DFT results

At the PBE level, PrNi2Si2 [I4/mmm, #139] shows a ΔEf of -0.79 eV per atom.
At the r2SCAN level, Li3Mg2Hf2B2 [P-6m2, #187] shows a ΔEf of -0.34 eV per atom.